crystal & symmetry & system & method & remark & result \\
\hline
α-cristobalite SiO2(101) with a single-silanol density of 4.9 nm⁻² & - & band of the O-H stretch of hydrogen-bonded OH bonded to Si (one mode per cell) at the reacting site before the step O-HfCl3* + MeOH → O-HfCl2(OMe)* + HCl (earlier: HfCl4 binds at O-H and loses Cl as HCl), 1.6 nm² per periodic cell & rev-vdW-DF2 & - & mean length of the stretching bonds 0.981 Å \\
NbAl3 & I4/mmm & Ga diffusion by exchange with a vacancy, at an Al lattice site with a paired Al vacancy, rich limits bounded by the pure elements or by spontaneously forming vacancies, no competing compounds included & PBEsol on r²SCAN geometries & the same calculation in r2SCAN missed its lab check; diffusion in real samples may be far faster & activation energy of diffusion with equilibrium vacancies (Nb-rich) 2.67 eV; activation energy of diffusion with equilibrium vacancies (Al-rich) 3.24 eV \\
wurtzite BeO & P63mc & K on Be's site & DFT-HSE06 & not checked against measurements & zero phonon line (electron capture at charge 0) 7.95 eV; relaxation energy (electron capture at charge 0) 1.44 eV; mean phonon energy (electron capture at charge 0) 100 meV; lower bound on the Huang Rhys factor (electron capture at charge 0) 14.4; classical barrier to nonradiative capture (electron capture at charge 0) 7.34 eV; emission peak if radiative (electron capture at charge 0) 6.51 eV \\
splitting of surface-bound HI into surface-bound H and I on (112)-oriented, Si-terminated tetragonal MoSi2 predosed with oxygen to a surface density of 14.5 atoms/nm² & - & slab cell with a surface area of 1.24 nm² & RPBE//rev-vdW-DF2 & not checked against measurements; the surface itself rearranges; an adsorbed state may be short-lived; the layer rearranges into a lower form than its reference; the layer has a lower arrangement that the search missed; may include a further rebuilding of the surface & reaction energy (each species adsorbed separately) -2.53 eV \\
the reaction CH3O* → HCHO* + H* on Rh(100) & - & - & rev-vdW-DF2 & - & C-H distance in the transition state (breaking bond) 1.60 Å; magnitude of the transition state's imaginary frequency (rigid slab) 716 cm-1; net Bader charge on the adsorbate in the transition state -0.41 e; zero-point correction to the forward barrier -0.16 eV \\
CoCp(CO)2 adsorbed on Co/Si-terminated CoSi(100) precovered with 5.1 I per nm² & - & slab cell with a surface area of 1.56 nm² & rev-vdW-DF2 & - & shortest bond from adsorbate Co to surface Si 2.45 Å; shortest bond from adsorbate Co to surface Co 2.57 Å; shortest bond from adsorbate C to surface Co 1.82 Å; longest Co-C bond length within the adsorbate 2.15 Å; longest C-C bond length within the adsorbate 1.45 Å; longest C-O bond length within the adsorbate 1.18 Å \\
MoOCl3 on CO-precovered Mo(110) (10.7 CO/nm²) & - & slab cell with a surface area of 1.12 nm² & optB88-vdW//rev-vdW-DF2 & the same calculation in rev-vdW-DF2 missed its lab check on clean surfaces; an adsorbed state may be short-lived; it may split as it lands & adsorption energy (negative if bound) -0.65 eV; change in adsorption energy from the clean surface (positive if weaker) 4.62 eV \\
baddeleyite-type HfO2 & - & Al_{Hf}–S_{O} center, charge 0, spin 1/2, on the O site with 3 Hf at a mean 2.08 Å, about C1 symmetry, nucleus: Hf with 7 O at 2.04 to 2.27 Å, 3.53 Å from the atom with the most spin & PBEsol on HSE06 geometries & this charge is never the stable one; the isotropic part lacks core polarization & isotropic ¹⁷⁷Hf hyperfine coupling a -7.60 MHz; axial ¹⁷⁷Hf hyperfine coupling b (A∥ = a + 2b) 0.44 MHz \\
amorphous In-Ga-Zn oxide (In:Ga:Zn = 3:2:1) & - & In atom (bonded to 5 O; to 6 O without the defect; 3.88 Å from the defect) at an O vacancy (charge +2; the missing O was bonded to 1 In, 1 Ga and 1 Zn; nearest metals Ga at 2.1 Å, Zn at 2.1 Å, In at 2.2 Å, Ga at 3.1 Å and Ga at 3.3 Å) & DFT-r2SCAN & not checked against measurements; a learned potential made the glass; without the cell's charged background, about 0.2 eV higher per unit of positive charge; with the core hole its sign may differ & initial-state In 1s binding-energy shift (relative to its element's mean in the defect-free film) 0.47 eV; initial-state In 1s binding-energy shift (relative to the same atom without the defect) 0.44 eV \\
bare CoSi2(111), ending in a Si-Co-Si trilayer & - & ordered monolayer of the carboxylic acid C5H10O2 (R-COOH → RCOO* + ½ H2, R = butyl), Γ = 3.28 molecules nm⁻², 2/cell & BEEF-vdW on rev-vdW-DF2 geometries & this kind of calculation missed its lab check; such changes were mostly too negative & change in work function on coating -2.11 eV \\
gaseous CuCp(thf) & - & name: (cyclopentadienyl)(tetrahydrofuran)copper & binary-encounter-Bethe (BEB) theory on G0W0 levels//ωB97X-D3(BJ) & not checked against measurements & total electron-impact ionization cross section at 8 eV 0.342 Å²; total electron-impact ionization cross section at 10 eV 1.17 Å²; total electron-impact ionization cross section at 12 eV 2.14 Å²; total electron-impact ionization cross section at 15 eV 4.97 Å²; total electron-impact ionization cross section at 20 eV 10.6 Å²; total electron-impact ionization cross section at 30 eV 19.3 Å² \\
anatase TiO2 & - & Al_{Ti}–N_{O} center, charge +1, C1 but nearly Cs symmetry, local vibrational mode: the only one, mainly a stretch of O-N & PBEsol at r²SCAN's lattice & its lab check passed, but had no case like this & harmonic wavenumber 1181 cm-1 \\
vapor-phase conversion of Pt(CH3)2(CO)2 and SiCl(CH3)3 into Pt(CH3)Cl(CO)2 and Si(CH3)4 by exchange of ligands & - & - & ωB97X-D3(BJ) & - & Pt-C distance (reacting bond in the first reactant) 2.09 Å; Pt-C Mayer bond order (reacting bond in the first reactant) 0.88; Hirshfeld charge on the Pt in the first reactant 0.27 e; Si-Cl distance (reacting bond in the second reactant) 2.08 Å; Si-Cl Mayer bond order (reacting bond in the second reactant) 1.09; Hirshfeld charge on the Si in the second reactant 0.39 e \\
bare (100) surface of MgO & - & ordered monolayer of the alcohol C8H18O (R-OH → RO* + H*, R = octyl, H* on a surface anion) & rev-vdW-DF2 & this kind of calculation missed its lab check; at one density or more, protons moved, so the layer isn't quite the equation's product & packing density with the lowest energy per molecule (out of 3.25, 3.79 and 4.55) 4.55 molecules/nm² \\
B_Si–H complex near the Si(001)/Si4O5N2 interface & - & depth in Si = 1.1 Å, relative to interface 1 & DFT-HSE06 & one site in one model; includes a wider rearrangement of the stack; not checked against measurements & binding energy (positive if bound) relative to a free H atom (charge +1 before and after) 0.40 eV \\
initially bare NbN(100) after substitution of 7.7 N/nm² by O & - & removal of one surface atom as NO(g), 0.78 nm² slab cell & r²SCAN+rVV10 & not checked against measurements; a rebuilt layer, which a real surface needn't reach; an upper bound & removal energy (at the easiest site found, with any ligands taken from the surface) 9.37 eV \\
zinc-blende GaP & F-43m & Rh on Ga's site, net spin 1 μB at charge +1 and 0 μB at charge 0 & HISS & the spin is unsure & mass-weighted displacement ΔQ between the charge states (+1/0) 4.15 amu^½ Å; largest displacement of an atom between the charge states (+1/0) 0.22 Å \\
vapor-phase conversion of B(CH3)3 and GeH4 into BH(CH3)2 and GeH3CH3 by exchange of ligands & - & - & PW6B95-D3(BJ)//ωB97X-D3(BJ) & not checked against measurements & reaction enthalpy at 298 K 23.8 kJ/mol \\
bare bixbyite Sc2O3(111) & - & reaction Sc(CH3COO)* + CH3COOH(g) → Sc(CH3COO)2* + H* (on O) at a top Sc atom (originally bonded to 5 O), 1.67 nm² cell & RPBE//r²SCAN+rVV10 & not checked against measurements; a state may be metastable & reaction energy of the ligand's uptake -1.14 eV \\
Al(CH3CH(CH2)CH3)3Cl → Al(CH3CH(CH2)CH3)3 + Cl (all species adsorbed, Ni2Al3(10-11), Al termination) & - & - & rev-vdW-DF2 & this method missed its lab check; no saddle was found on the path & energy of the proposed path's top above the adsorbed reactant 0.40 eV \\
fluorinated m-ZrO2(-111) slab with F coverage of 18.0 nm⁻² & - & recoil ejection of ZrF from the surface, collective outward surface-normal recoil of 17.5 eV on ZrF with its co-shared ligands, 3 Zr-O, 3 Zr-F and 1 F-Zr substrate bonds, Zr 2.30 Å below the highest atom, 1.33 nm² cell, 0 K, one trajectory, ejecta = kicked atoms and ligands that came along, less those that separated & r²SCAN molecular dynamics & may be off, as the trajectory didn't conserve energy well & force pulling the departing fragment back (at 94.34 fs) 1.66 eV/Å; force pulling the departing fragment back (at 121.93 fs) 1.13 eV/Å; force pulling the departing fragment back (at 156.41 fs) 1.68 eV/Å; force pulling the departing fragment back (at 216.1 fs) -0.17 eV/Å; force pulling the departing fragment back (at 278.72 fs) 0.11 eV/Å; force pulling the departing fragment back (at 326.72 fs) -0.04 eV/Å \\
gaseous WF5(OiPr) & - & name: pentafluoro(isopropoxo)tungsten & G0W0@ωB97X-D3(BJ)//ωB97X-D3(BJ) & not checked against measurements & binding energy of occupied level 7 (counted from the highest, with levels of like energy grouped) 14.8 eV; binding energy of occupied level 8 (counted from the highest, with levels of like energy grouped) 15.2 eV; binding energy of occupied level 9 (counted from the highest, with levels of like energy grouped) 15.6 eV; binding energy of occupied level 10 (counted from the highest, with levels of like energy grouped) 16.1 eV; binding energy of occupied level 11 (counted from the highest, with levels of like energy grouped) 16.2 eV; binding energy of occupied level 12 (counted from the highest, with levels of like energy grouped) 16.7 eV \\
β-Si3N4 & - & Ir_{Si}, charge -1, spin 1, about Cs symmetry, nucleus: Si with 4 N at 1.66 to 1.75 Å, 3.06 Å from the atom with the most spin, mean of 2 alike & DFT-HSE06 & the ground state is unsure; the isotropic part lacks core polarization & principal ²⁹Si hyperfine value (smallest in size) -10.2 MHz; principal ²⁹Si hyperfine value (middle in size) -11.3 MHz; principal ²⁹Si hyperfine value (largest in size) -13.0 MHz \\
beta-SiC & - & Ni_{Si}, 3C polytype, charge 0, spin 1, about Cs symmetry, nucleus: Ni with 4 C at 1.95 to 1.96 Å, part of the defect and with the most spin & DFT-HSE06 & - & net spin on the atom (in its Voronoi cell) 1.331 electrons; net s spin on the atom (in its PAW sphere) 0.004 electrons; net p spin on the atom (in its PAW sphere) 0.063 electrons; net d spin on the atom (in its PAW sphere) 1.162 electrons \\
H-adsorbed GaAs(110) (θ = 5.9 H/nm², initially adsorbate-free surface) & - & removal of one surface atom as GaH3(g), 1.35 nm² slab cell & rev-vdW-DF2//r²SCAN+rVV10 & not checked against measurements; an upper bound & removal energy (at the easiest site found, with any ligands taken from the surface) 3.23 eV \\
cubic SrTiO3 (Pm-3m) with La on 6.25% of the Sr sites (1.0×10²¹ cm⁻³) & - & periodic array of neutral dopants, at the undoped r2SCAN lattice, no spin-orbit coupling & LAK on r²SCAN geometries & not checked against measurements; forms that distort the whole host were lower & Fermi level above the conduction band edge 0.147 eV \\
an extra K atom in amorphous Ru80P20 & - & relaxed from the largest voids, mean over sites & RPBE on r²SCAN geometries & not checked against measurements; a learned potential made the glass & solution energy (against bulk K) 3.83 eV \\
Cu & Fm-3m & unsupported 1.24-nm-thick nanosheet with (111) faces, made, 6 atomic layers thick, top surface covered by an ordered chlorine overlayer at 9 atoms nm⁻² & RPBE on rescaled r²SCAN geometries & this method missed its lab check on elements' work functions & work function (mean of the top and bottom faces) 4.98 eV \\
RuAl & Pm-3m & randomly distributed substitutional Ta on Al sites, 11.8 defects per 100 lattice sites, i.e. 24% of the Al sublattice & DFT-PBEsol & - & shortest distance from Ta to the nearest Ta 3.04 Å; shortest distance from Ta to the nearest Al 2.89 Å; shortest distance from Ta to the nearest Ru 2.54 Å; shortest distance from Al to the nearest Al 2.92 Å; shortest distance from Al to the nearest Ru 2.56 Å; shortest distance from Ru to the nearest Ru 2.91 Å \\
GaN & P63mc & Se replacing N at a mixed edge–screw threading dislocation with an a+c Burgers vector, Burgers vector b = 1/3⟨11-23⟩, ξ ∥ [0001], glide plane (1-100), most stable core structure found, defect spacing of 10.4 Å along the dislocation line & HSE06 on r²SCAN geometries & the same calculation in r2SCAN missed its lab check in Si; may not be converged with the cell's size; the clean core glided as it trapped holes & binding energy to the dislocation (positive if they attract, Fermi level 1 eV above the valence band) 2.66 eV; binding energy to the dislocation (positive if they attract, Fermi level 2.79 eV above the valence band) 4.37 eV \\
Cu_Ni at the Σ5 (210)[001] STGB of CsCl-type NiAl & - & solute swapped for a Ni atom 0.3 Å from the plane of the boundary, one per 0.73 nm² of boundary area & DFT-r2SCAN & not checked against measurements & segregation energy from a substitutional site in bulk NiAl (negative if bound) -0.31 eV \\
amorphous In-Zn-O with In:Zn = 1:2 & - & O atom (bonded to 2 In and 2 Zn; 3.92 Å from the defect) at an O vacancy (charge 0; the missing O was bonded to 5 Zn; nearest metals Zn at 1.7 Å, Zn at 1.8 Å, Zn at 2.0 Å, Zn at 2.1 Å and Zn at 2.5 Å) & LAK on r²SCAN geometries & such values missed their lab check; a learned potential made the glass; it may ionize in a larger cell; the sign means little, as η is near 1 & quadrupole coupling C_Q of ¹⁷O -0.66 MHz \\